Simulation summary

In-Ga-Zn oxide (amorphous, 2:1:3 metal atomic ratio), O atom (bonded to 1 In and 3 Zn; 3.36 Å from the defect) at an O vacancy (charge +2; the missing O was bonded to 1 In and 2 Zn; nearest metals Zn at 2.2 Å, Zn at 2.3 Å, In at 2.4 Å, Zn at 3.1 Å and In at 3.1 Å); DFT (r2SCAN) (remark: not checked against measurements; a learned potential made the glass; without the cell's charged background, about 0.2 eV higher per unit of positive charge; with the core hole its sign may differ); O 1s BE shift (initial state only) vs. mean O BE of the defect-free film 0.11 eV; change in the atom's initial-state O 1s binding energy on introducing the defect 0.13 eV